Calculated properties

ZnSiN2 (I-42d) by SOGGA → volume per atom 10 Å³/atom
rhombohedral Rb3BiF6 (R3, rhombohedral) by SevenNet-l3i5 (machine-learned potential) → bulk elastic modulus 25 GPa
trigonal In2AlNAs2 (P3m1, trigonal) by DFT-r2SCAN → volume per atom 22 Å³/atom
Cs4Sr4P2BiAs (I4mm) by DFT-PBEsol → electron effective mass 0.21 mₑ
Cr3Si (Fm-3m), +1.6% uniaxial strain along [001] by DFT (LDA) (remark: doubtful; without LO-TO splitting) → maximum zone-center phonon frequency (no LO-TO splitting) 405 cm^-1
BaLa2Se3 (P-3m1), +2.4% shear strain between [11-20] and [0001] by PET-MAD-S 1.6 (machine-learned potential) (remark: without LO-TO splitting) → maximum zone-center phonon frequency (no LO-TO splitting) 177 cm^-1
CaRhGeSi2 (I4mm) by r²SCAN+SOC → computed VBM–CBM gap 0.0 eV
tetragonal Y3Co2Ga (P4/mmm, tetragonal), -1.5% biaxial strain parallel to (001) by DFT-PBEsol → DOS near E_F (about ±0.2 eV) 0.542 states/eV per atom, spin polarization near the Fermi level 11.56 %, highest spin moment of any atom 0.698 Bohr magnetons, strain energy 2.118 meV/atom, average in-plane stress (σ_xx + σ_yy)/2 (tensile > 0) -1.420 GPa
ScRuRhGa (F-43m) by PBEsol+DMFT → computed VBM–CBM gap 0.0 eV
BaZn3Ga (I4mm) by DFT-PBEsol → volume per atom 21 Å³/atom
tetragonal NiCo2GeSi2 (P4mm, tetragonal) by DFT-r2SCAN (remark: without LO-TO splitting) → maximum zone-center phonon frequency (no LO-TO splitting) 415 cm^-1
tetragonal SrMg2SnSi (I4mm, tetragonal) by DFT-r2SCAN → bulk elastic modulus 48 GPa